TiHfCN [R3m], -1.5% uniaxial strain along [0001] / AM05 / density of states within about 0.2 eV of the Fermi level 0.291 states/eV per atom / mean Fermi velocity 6.704 10⁵ m/s
HfNbO4 [R-3m], -3% biaxial strain in the (0001) plane, other dimensions held / GGA-PBEsol / density of states within about 0.2 eV of the Fermi level 0.826 states/eV per atom / energy relative to the unstrained cell 36.96 meV/atom / mean in-plane stress, positive in tension -20.50 GPa
hexagonal NdAuPb intermetallic [P63mc] / GGA-PBE / density of states within about 0.2 eV of the Fermi level 1.999 states/eV per atom / spin polarisation near the Fermi level 74.57 % / largest spin moment on one atom 3.502 μB
trigonal RhPbPAs [P3m1] / WC / density of states within about 0.2 eV of the Fermi level 0.475 states/eV per atom / mean Fermi velocity 6.096 10⁵ m/s
tetragonal niobium sulfide Nb2S5 [I4/mmm] / LDA / density of states within about 0.2 eV of the Fermi level 0.441 states/eV per atom
tetragonal thorium palladium silicide ThPd2Si2 [I4/mmm] / AM05 / density of states within about 0.2 eV of the Fermi level 0.449 states/eV per atom
monoclinic PtAgCu2 intermetallic [C2/m] / GGA-PBEsol / density of states within about 0.2 eV of the Fermi level 0.368 states/eV per atom / mean Fermi velocity 7.047 10⁵ m/s / Drude plasma energy (mean over directions) 6.284 eV / resistivity times mean free path, ρλ (mean over directions) 9.819 10⁻¹⁶ Ω m²
cubic In4Sb3N [P-43m] / GGA-PBEsol / density of states within about 0.2 eV of the Fermi level 0.435 states/eV per atom